r2SCAN predicts that In2YSi2 [I4/mmm] (on the lattice of Mg2YSi2) has a density of states N(E) averaged over approximately E_F ± 0.2 eV of 0.511 states/eV per atom, a directionally averaged bare plasma frequency of 6.985 eV, an intraband plasma frequency ω_p (E ∥ ab) of 5.834 eV, a bare c-axis plasma frequency ω_p,c of 8.849 eV, an orientationally averaged ρλ figure of merit of 9.253 10⁻¹⁶ Ω m² and an in-plane ρλ product of 13.03 10⁻¹⁶ Ω m². SG4 predicts that RuPt5Al6 [C2/m] has an average volume per atom of 14.1 A^3/atom. r2SCAN predicts that Li2LaInO4 [I-42m] has a m_h* (harmonic average over directions) of 2.929 m₀. r2SCAN predicts that ZrIr2Ga [I4/mmm] (on the lattice of TiIr2Ga) (remark: without LO-TO splitting) has a top zone-centre optical mode of 276 1/cm. HSE06 predicts that orthorhombic CuLuSrSe3 [Cmcm] has a calculated bandgap of 1.99 eV. PET-OMAD-S+D3(BJ) (machine-learned potential) predicts that wurtzite MgTe has a lowest optical phonon frequency at Γ (imaginary shown as negative) of 26.25 1/cm, a lattice thermal conductivity at 300 K, averaged over x, y and z of 6.425 W/mK, a κ_lat ⊥ c at 300 K of 6.091 W/mK, a phonon thermal conductivity along the c-axis at 300 K of 7.093 W/mK and an average lattice thermal conductivity of the isotopically pure crystal at 300 K of 6.623 W/mK. PBEsol predicts that WPtCd [P4/nmm] has an incompressibility of 168 GPa. r2SCAN predicts that rhombohedral Pt2Zr2GeC [R3m] has a m_h* (harmonic average over directions) of 0.240 m₀. PBEsol+D3(BJ) gives cubic Sr4Br7Cl [P-43m] an electron effective mass m* of 0.31 m₀. r2SCAN gives tetragonal SnAu2Y [I4/mmm] an in-plane ρλ product of 11.86 10⁻¹⁶ Ω m² and a ρλ figure of merit for c-axis transport of 11.93 10⁻¹⁶ Ω m². AM05 gives tetragonal PbMgSi2Sb4 [I-4] (remark: doubtful: it relaxed to a cell whose proportions differ from the given one's by over 8%) a heat of formation of 0.15 eV per atom. PBEsol predicts that monoclinic Sn2LiI5 [C2] has a m_h* (harmonic average over directions) of 0.299 m₀, a G_Hill of 7.55 GPa, an E_Hill of 19.13 GPa, a Poisson's ratio (Hill) of 0.268 and a polycrystalline longitudinal elastic wave velocity v_l of 2.223 km/s.